Computed values

Within LAK on r2SCAN geometries, a Ga atom (bonded to 5 O; 3.81 Å from the defect) at an O vacancy (charge +2; the missing O was bonded to 3 Ga; nearest metals Ga at 1.8 Å, Ga at 2.3 Å, Ga at 2.4 Å, Ga at 2.5 Å and In at 3.5 Å) in amorphous ternary oxide containing indium and gallium in a mole ratio of 1 to 5 (remark: such values missed their lab check; a learned potential made the glass) is found to have a ⁷¹Ga quadrupolar coupling constant C_Q of 10.0 MHz. Within PBEsol on rescaled r2SCAN geometries, cleavage on the (10-10) plane of SiO2 (P3121) (α-quartz structure, cut between atomic planes 0.61 Å apart, with Si outermost on one side and O on the other) (remark: not checked against measurements; may depend on the slab's thickness) is found to have an unrelaxed work of separation (both surfaces combined) of 6.23 J m-2. oxygen vacancy (V_O) in a-SnO2 (electron chemical potential at the CBM, 24 sampled sites that can bind excess electrons) was studied in r2SCAN meta-GGA (remark: a learned potential made the glass; not checked against measurements), where its site fraction with stable q = +2 equals 96 % and its site fraction with stable q = 0 equals 4 %. gaseous Cr(CO)5(PF3) (name: pentacarbonyl(trifluorophosphine)chromium) was studied in binary-encounter-Bethe (BEB) theory on Hartree-Fock orbitals with an ωB97M-V threshold (remark: not checked against measurements; its ionization threshold is unsure), where its total ionization cross section at an incident electron energy of 10 eV equals 0.155 Å², its total ionization cross section at an incident electron energy of 12 eV equals 0.606 Å², its total ionization cross section at an incident electron energy of 15 eV equals 1.27 Å², its total ionization cross section at an incident electron energy of 20 eV equals 3.25 Å², its total ionization cross section at an incident electron energy of 30 eV equals 9.41 Å² and its total ionization cross section at an incident electron energy of 50 eV equals 16.2 Å². Within optB88-vdW on rev-vdW-DF2 geometries, an ordered monolayer of the thiol C4H10S (R-SH → RS* + H*, R = butyl, H* on a surface anion) on clean hexagonal La2O3(0001) slab (2.99 molecules/nm², 2 per cell) (remark: this kind of calculation missed its lab check; such changes were mostly too negative; includes a rearrangement of the surface) is found to have a work function shift ΔΦ on coating (vacuum-level step, excluding band bending) of -0.41 eV. Within r2SCAN meta-GGA, the antiphase boundary in CsCl-type ScAl (plane (2 3 1), displacement 1/2[1 -1 1]) is found to have an area-normalised excess volume of 0.28 Å, a shortest Al-Al contact of 2.66 Å, a nearest-neighbor Al-Sc distance (shortest) of 2.86 Å and a shortest Sc-Sc contact of 3.13 Å. Within DD-PBE0 on HSE06 geometries, interstitial Co in α-Al2O3 (R-3c) (charge 0, spin 1/2, about C1 symmetry, nucleus: Co with 4 O at 1.91 to 2.24 Å and 1 Al at 2.07 Å, part of the defect and with the most spin) (remark: not checked against measurements; this charge is never the stable one) is found to have a ⁵⁹Co nuclear quadrupole coupling constant of -112 MHz. Within DD-PBE0 + transition-state theory with r2SCAN prefactors, interstitial H in amorphous In-Ga-Zn oxide (In:Ga:Zn = 1:4:1) (174-atom sample no. 8) (remark: a learned potential made the glass; the activation energy is too high, to judge by measurements) is found to have an Arrhenius pre-exponential of the diffusivity as log10(D_0 in cm²/s), q = +1, T = 100–400 °C of -0.3. An In atom (bonded to 4 O; 3.90 Å from the defect) at an O vacancy (charge 0; the missing O was bonded to 3 In; nearest metals In at 1.9 Å, In at 2.0 Å, In at 2.6 Å, Ga at 2.7 Å and Ga at 3.2 Å) in amorphous InGaZnO_x (In/Ga/Zn molar ratio 2/1/3) was studied in r2SCAN meta-GGA (remark: not checked against measurements; a learned potential made the glass; with the core hole its sign may differ), where its In 1s BE shift (initial state only) vs. mean In BE of the defect-free film equals 0.06 eV and its In 1s binding energy shift without final-state effects, relative to the same atom in the absence of the defect equals -0.01 eV. Pca2₁ HfO2 with La on 6.25% and Nb on 6.25% of the cation sites (in-plane lattice fixed to the polar phase's (001) plane at 0% biaxial strain, most stable orientation of this phase, one Hf28La2Nb2O64 special quasirandom structure) was studied in GGA-PBEsol (remark: not checked against measurements), where its minimum pseudocubic lattice parameter equals 5.056 Å, its median of the three pseudocubic lattice parameters equals 5.078 Å and its longest pseudocubic axis equals 5.252 Å. the SiH3N(CH3)2* → SiH2N(CH3)2* + H* step on Ni-terminated δ-Ni2Si(100), indexed with b < a < c, at an Si precoverage of 13.4 nm⁻² (simulation cell of 1.05 nm² in the surface plane) was studied in r2SCAN+rVV10//rev-vdW-DF2 (remark: the same calculation in rev-vdW-DF2 missed its lab check on clean surfaces' barriers; the surface itself rearranges), where its activation barrier relative to the adsorbed reactant equals 0.53 eV and its transition-state energy referenced to the vapour-phase reactant equals -0.76 eV. Within r2SCAN-D4/SMD//B3LYP-D4, H3O⁺-mediated Si–O bond hydrolysis in Si(OH)2F–OSi(OH)3 (SiO2 cluster model) in aqueous solution (1 further explicit water, etchant at 1 mol/L, associative path) (remark: this method missed its lab check; the change with temperature is unreliable; with so few waters the barrier may be far off) is found to have a decadic logarithm of the Eyring–Polanyi rate per bond in s⁻¹ at 80 °C with etchant at 1 mol dm⁻³ of -1.8 and a decadic logarithm of the Eyring–Polanyi rate per bond in s⁻¹ at 160 °C with etchant at 1 mol dm⁻³ of -0.8. The W_In–Al_In complex in c-diindium trioxide (charge state +3, C1 symmetry) was studied in RPBE at r2SCAN's lattice, where its d_min(Al–O) at the defect equals 1.825 Å. Within HISS, near-interfacial V_N in an amorphous Al2O3/Si3N4 bilayer, both layers amorphous (site in the amorphous Si3N4 film, 3.1 Å off interface 2, CN = 3 (Si)) (remark: one site in one model; a metastable level in HSE06; the glass itself may hold the carrier; the carrier is trapped on other atoms nearby; the same calculation in HSE06 missed its lab check) is found to have a trap energy E_T − E_V for the +3/+2 transition, with respect to the a-Si3N4 valence band of 0.99 eV. the product complex of the gas-phase ligand exchange Co(tmeda)Cl2 + Al(CH3)3 → Co(tmeda)(CH3)Cl + Al(CH3)2Cl (quartet; tmeda: tetramethylethylenediamine) was studied in r2SCAN-D4//ωB97X-D3(BJ) (remark: not checked against measurements), where its H(298 K) − ΣH(free reactants, 298 K) equals -87.3 kJ mol⁻¹. rocksalt MgO with 2 Sc_Mg and 2 N_O per 16 f.u. (lowest arrangement found, stress-free, space group Fmmm, pseudocubic axes a ≤ b ≤ c) was studied in DFT-LDA (remark: not checked against measurements), where its cell length a equals 4.205 Å, its cell parameter along the b axis equals 4.219 Å, its unit-cell edge length c equals 4.219 Å, its cell volume per formula unit equals 18.71 Å3 and its max. cell-angle deviation from 90° equals 0.2 deg.